Computed values

crystal & symmetry & system & functional & remark & lowest zone-center optical phonon frequency (negative if imaginary) [cm-1] \\
\hline
Re4S5Se3 & P3m1 & - & HSE06+D3(BJ) & - & 21.90 \\
Zr$_{2}$AgAl & P4/mmm & +1.5% strain along [110], no Poisson relaxation & PET-OMAD-S (machine-learned potential) & - & 99.90 \\
NaAg$_{4}$Cl$_{5}$ & I4/mmm & -0.75% strain applied along the [001] axis & r²SCAN & - & 23.19 \\
AgNCO & Cmcm & ε$_{biax}$ = +2% in the (100) plane & HSE06+D3 & doubtful: it relaxed to a cell whose proportions differ from the given one's by over 8% & 22.67 \\
BaLaMg2 & P4/mmm & - & r²SCAN & - & -30.26 \\
CaGa2As2O7 & R32 & - & LDA & - & -91.54 \\
WTi$_{4}$ & C2/m & - & GGA-PBEsol & - & 105.1 \\
CsScC2S6 & R-3 & - & PET-OMat-S (machine-learned potential) & - & 19.79 \\
VCo$_{3}$Al$_{2}$ & P4/mmm & +1.2% strain applied along the [001] axis & PET-OMat-S (machine-learned potential) & - & 148.6 \\
BaMgCu$_{2}$Si$_{2}$ & P$\bar{3}$m1 & - & MACE-MPA-0 (machine-learned potential) & - & 80.43 \\
Ru3Zn & P-6m2 & - & GGA-PBEsol & - & 98.97 \\
HfTiMoPd & P4mm & - & r²SCAN & - & 97.71 \\